Simulation summary

- Ag7Pd2 [P-31m], (0001) face, 20.8 Å film: MS1 workfunction 4.42 eV
- SnCa2Ba [Cmcm], (001) face, 4.5 Å film: HSE06 hybrid DFT (remark: doubtful: it includes the strain energy of another functional's geometry) E_surf 0.56 J m⁻²
- MnSr2S2F2 [P-4m2]: EV93 largest single-site spin moment (m_max) 4.152 Bohr magnetons
- Mn6ZrGe6 [P6/mmm], (10-11) face, 11.5 Å film: r2SCAN meta-GGA (remark: doubtful) workfunction 4.51 eV
- ZnCdMg2O4 [Pm]: HSE06 hybrid DFT cell length a 5.799 Å, cell length b 3.333 Å, cell parameter along the c axis 10.68 Å
- PdHfSi [Pnma], substitutional Ni impurity at the Pd site, 25% Ni: r2SCAN meta-GGA calculated HOMO-LUMO energy gap ΔEHL 0.000 eV
- ZnSrO2 [P3_121], (10-10) face, 6.5 Å film: r2SCAN meta-GGA E_surf 1.05 J m⁻²
- Sc5Si2Bi [Fmmm], Zn substituting for Si, 1 in 8: r²SCAN+SOC electronic DOS in a window of about ±0.4 eV centered on the Fermi energy 1.035 states/eV per atom